Computed values

| formula | symmetry | system | method | remark | result |
|---|---|---|---|---|---|
| a-InGaZnO (In:Ga:Zn = 5:1:6) | - | O atom (bonded to 1 In and 3 Zn; 2.86 Å from the defect) at an O vacancy (charge 0; the missing O was bonded to 2 In and 2 Zn; nearest metals In at 1.7 Å, Zn at 1.7 Å, In at 2.4 Å, Zn at 2.7 Å and Zn at 3.1 Å) | r2SCAN meta-GGA | not checked against measurements; a learned potential made the glass; with the core hole its sign may differ | initial-state contribution to the O 1s binding energy shift from the average over O atoms in the defect-free film 0.05 eV; ΔEB(O 1s, initial state) with respect to the same site in the defect-free cell 0.12 eV |
| Zn3MgSe4 | P-43m | niobium atom occupying a magnesium lattice site, atomically ordered alloy | r2SCAN with HSE06 band edges | less sure for a partly filled d or f shell; the host's gap may be too narrow | trap level Et − Ev (2+/+) 0.72 eV; trap depth Ec − Et (2+/+) 1.91 eV; trap level Et − Ev (+/0) 2.46 eV; trap depth Ec − Et (+/0) 0.17 eV |
| LiNbO3-type TaLiO3 | - | silver at an interstitial site | r2SCAN meta-GGA | the guest may have taken a host atom's site | shortest Ag–O separation, defect charge +5 2.01 Å; shortest Ag–O separation, defect charge +4 2.03 Å; shortest Ag–O separation, defect charge +3 2.13 Å; shortest Ag–O separation, defect charge +2 2.12 Å; shortest Ag–O separation, defect charge +1 2.18 Å |
| LiF (100) | - | ligand transfer F* + Ga(NMe2)3 → NMe2* + GaF(NMe2)2, which hands NMe2 to a top Li atom (originally bonded to 5 F), 1.18 nm² surface cell | r2SCAN+rVV10 | the product has a lower form | ZPVE correction to ΔE_rxn (separated products relative to separated reactants) 0.04 eV |
| gaseous Al(hfac) | - | name: (hexafluoroacetylacetonato)aluminium | binary-encounter-Bethe (BEB) theory on G0W0 levels//ωB97X-D3(BJ) | not checked against measurements | E(σ_max) for electron-impact ionization 98 eV |
| S at the Σ9 (114)[1-10] symmetric tilt grain boundary in bcc W | - | interstitial, 2.35 solute atoms per nm² | LAK + Landauer transport | the same calculation in r2SCAN missed its lab check on pure metals' clean boundaries; may not be converged | impurity-induced excess boundary resistance (resistance × area) 0.31 fΩ m²; resistance-area product 1.85 fΩ m²; ⟨R⟩, average electron reflection probability 58.6 %; area-normalized Landauer conductance 0.3168 ×10¹⁵ S/m² |
| thermal ALD of CoSi2 on Co/Si-terminated CoSi2(110) from Co(Me-amd)2, then SiH3Cl | - | doses: 10 Pa for 2 s then 100 Pa for 10 s, with 5 s purges, Me-amd: N,N'-dimethylacetamidinate | a mean-field microkinetic model on rev-vdW-DF2 (worse than guessing on published processes) | this model missed its lab check; the model has no sink for the precursor's carbon, so any that stays limits growth; saturation is unsure, as dense layers rebuild the surface; no growth of CoSi2, with solid SiC favoured; that may be false, as this functional puts deposition too far uphill | net growth per cycle (GPC) of Co at 200 °C 0.00 atoms/nm²; net growth per cycle (GPC) of Si at 200 °C 0.00 atoms/nm²; net growth per cycle (GPC) of Co at 300 °C 0.0073 atoms/nm²; net growth per cycle (GPC) of Si at 300 °C 0.015 atoms/nm²; net growth per cycle (GPC) of Co at 400 °C 0.00 atoms/nm²; net growth per cycle (GPC) of Si at 400 °C 0.00 atoms/nm² |
| gallium vacancy near the interface of SiO2 with the two polar faces of GaN | - | interface 1 between Ga-polar GaN (0001) and SiO2, 6.0 Å into the GaN, site with 4 N bonds, εF at VBM of GaN, α-Ga reference | HSE06 hybrid DFT | one site in one model; the defect moves or rebonds away from this site; a hybrid's energy for a metal is a doubtful reference; not checked against measurements | defect formation energy E_f for q = +2 5.71 eV; defect formation energy E_f for q = +1 6.77 eV |
| ZrHfO4 | Pc | magnesium atom occupying a hafnium lattice site next to an oxygen vacancy, polar o-phase, (001) planes stacked Hf/Zr/Hf/Zr, q = -1, spin state S = 1/2, O site with a first shell of 2 Hf + 1 Zr at d_avg = 2.11 Å, local symmetry ~C1 | r2SCAN on HSE06 geometries | - | net spin magnetization summed over all Hf sites 0.20 electrons; net spin magnetization summed over all Mg sites 0.11 electrons; net spin magnetization summed over all O sites 0.36 electrons; net spin magnetization summed over all Zr sites 0.34 electrons |
| a-InGaZnO (In:Ga:Zn = 5:1:3) | - | Zn atom (bonded to 5 O; 3.63 Å from the defect) at an O vacancy (charge 0; the missing O was bonded to 1 In, 1 Ga and 1 Zn; nearest metals Ga at 1.4 Å, Zn at 1.6 Å, In at 2.1 Å, Zn at 3.3 Å and Zn at 3.4 Å) | r2SCAN meta-GGA | such values missed their lab check; a learned potential made the glass | C_Q (e²qQ/h) of ⁶⁷Zn 22.4 MHz; electric field gradient asymmetry parameter 0.63 |
| HfO2/SiO2 on Si(001) | - | Si atom (bonded to 4 O at 1.60 to 1.63 Å; 3.9 Å from the defect's centre; 1.7 Å into the amorphous SiO2 from the SiO2/HfO2 interface nearest the channel's upper face) at interstitial O (charge 0; 1.1 Å into the amorphous SiO2 from the Si/SiO2 interface at the channel's upper face) in a stack | HSE06 ΔSCF | atoms' shifts narrowly missed their lab check; one small model of the interface; atoms move off their sites; the frozen core made Si's shifts 12% too large in test molecules; includes this model's interface dipole | ΔEB(Si 2p) referenced to the mean EB inside the Si without the defect 3.34 eV |
| ZnS | F-43m | under [100] uniaxial tensile stress | r2SCAN meta-GGA | - | Cauchy stress at 1% tensile strain 0.62 GPa; Cauchy stress at 2.5% tensile strain 1.57 GPa; Cauchy stress at 5% tensile strain 3.32 GPa; Cauchy stress at 7.5% tensile strain 5.19 GPa; Cauchy stress at 10% tensile strain 7.20 GPa; Cauchy stress at 12.5% tensile strain 9.29 GPa |
| HfF4 adsorbed on Si-terminated HfSi(210) (axes b < c < a) | - | - | r2SCAN+rVV10//rev-vdW-DF2 | the same calculation in rev-vdW-DF2 missed its lab check | adsorption energy (negative values indicate binding) -2.70 eV; formation energy E_f with respect to solid hafnium and gaseous HF and H2 -9.31 eV |
| reaction Rh(EtCp)(cod)* → Rh(cyclo[C(CHCH3)CHCHCHCH])(cod)* + H* on Rh(211) | - | cod: 1,5-cyclooctadiene | RPBE//rev-vdW-DF2 | this method puts whole depositions too far uphill; an adsorbate's ring lies on the surface, and has nearly left its metal; a bond is so stretched that an adsorbate may be little more than its pieces | reaction energy with each species adsorbed separately -1.18 eV |
| AlSc | Pm-3m | Fe in solid solution, element-rich limits at μi = μi(pure element) or where a vacancy formation energy reaches zero, other compounds neglected | PBEsol on r2SCAN geometries | the same calculation in r2SCAN missed its lab check; may not be converged with the cell's size; this route is in doubt | activation energy for Sc-vacancy-mediated diffusion at equilibrium under Sc-rich conditions, referenced to the most stable site 4.32 eV; equilibrium activation energy Q for diffusion via Sc vacancies in the Al-rich limit, measured from its lowest-energy site 1.61 eV |
| CH3* dissociating into CH2* and H* on Al/Sc-terminated Al3Sc (111) precovered with 8.6 CH3 per square nanometre | - | surface cell area 1.16 nm² | r2SCAN+rVV10//rev-vdW-DF2 | the same calculation in rev-vdW-DF2 missed its lab check on clean surfaces' barriers | reaction barrier measured from the adsorbed reactant 1.24 eV; reverse reaction barrier with respect to separately adsorbed products 1.22 eV; TS energy shift, covered minus clean surface, gas-referenced 0.90 eV |
| Cl/α-cristobalite SiO2(101) at a coverage of 4.9 nm⁻² | - | etch step (*O)3SiCl + H2O(g) → (*O)2SiCl(OH) + *OH (H2O breaking the Si-O back bond), 1.63 nm² surface cell | RPBE//r2SCAN+rVV10 | not checked against measurements | ΔE_ads prior to reaction (< 0 when bound) 0.20 eV; energy of the product state with respect to the non-interacting reactants 0.43 eV |
| breaking by HF2⁻, in water, of the Ge-Ge bond of a corner GeH-Ge on a ten-atom germanium cage capped with H (a (111)-face cluster model of germanium) | - | 3 extra explicit H2O, [etchant] = 1 M, direct route, no adduct | ωB97M-V/C-PCM//B3LYP-D4 | this method missed its lab check; rough, as its top isn't a saddle; ωB97M-V's barriers for Ge and SiGe are far above those from measured etch rates | overall free-energy barrier ΔG‡ (25 °C, largest climb from the reactants or any earlier minimum) 151.0 kJ mol⁻¹; base-10 logarithm of the per-bond Eyring rate in s⁻¹ at 25 °C and an etchant concentration of 1 mol L⁻¹ -13.7 |
| otherwise H-covered Si(001)-2×1 | - | reaction Sb(CH3)3(g) → Sb(CH3)2* + CH3* (dissociative adsorption) at neighbouring atoms of two dimers in one row (bare Si and bare Si), 2.36 nm² cell | transition-state theory on ωB97M-V//r2SCAN+rVV10 | r2SCAN+rVV10 missed its lab check on barriers | log10[k(400 °C)/s⁻¹], starting from the adsorbed state 0.4; log10[k(600 °C)/s⁻¹], starting from the adsorbed state 3.3; log10[k(800 °C)/s⁻¹], starting from the adsorbed state 5.0; log10[k(1000 °C)/s⁻¹], starting from the adsorbed state 6.3 |
| β-Ga2O3 | C2/m | Ca on Ga's site next to Sn on Ga's site, in its lowest form at each charge | HSE06 hybrid DFT | not checked against measurements | relaxation volume ΔV_rel of the 0 charge state 18.2 Å^3; slope of the defect formation energy versus biaxial strain in the (001) plane (tensile positive) for charge state 0 -315 meV/%; slope of defect formation energy vs. axial tensile strain, uniaxial stress in the [100] direction, q = 0 -65 meV/% |
| C diffusion along the coincidence interface between Mo (110) and the Ta-terminated (0001) face of WC-type TaN | - | 15:14 supercell match, relative rotation 0.4°, with the strain (1.4% and -0.7%) applied to TaN | GGA-PBEsol | the same calculation in r2SCAN missed its lab check; an idealized interface | total activation energy for diffusion along [-111] 2.93 eV; total activation energy for diffusion along [1-12] 2.93 eV; change in diffusion activation energy from bulk to boundary (direction of lowest activation energy) 1.60 eV; activation enthalpy of s·δ·Dgb relative to volume diffusion, lowest-energy direction -0.53 eV |
| bare tetragonal SrTiO3(001), TiO2-ended | - | ordered monolayer of the carboxylic acid C5H10O2 (R-COOH → RCOO* + H*, R = butyl, H* on a surface anion), 1-molecule cell, 3.3 molecules/nm² | r2SCAN+rVV10 on rev-vdW-DF2 geometries | not checked against measurements | energy change per molecule on reaction of the gas with the uncoated surface (negative if energy is released) -2.78 eV |
| bilayer of MoSiGeN4 (N-Si-N-Mo-N-Ge-N from the bottom) on WSi2N4 in AbBcBbA AcCbCcA stacking | - | anion positions in capital letters, lowest plane first, strained to remove the lattice mismatch | r2SCAN+rVV10 | not checked against measurements | energy of this stacking minus that of AbBcBbA BaAcAaB stacking 86.33 meV per unit cell; interlayer distance between facing atomic planes 3.486 Å; electrostatic potential of the top vacuum region relative to the bottom one -578.0 mV |
| monoclinic HfO2 | P2_1/c | scandium atom occupying a hafnium lattice site next to hydrogen at an interstitial site, charge -1, spin 1/2, about C1 symmetry, nucleus: Hf with 7 O at 2.08 to 2.24 Å, 3.34 Å from the atom with the most spin | PBEsol on HSE06 geometries | this charge is never the stable one | net unpaired spin inside the atomic Voronoi polyhedron 0.108 electrons |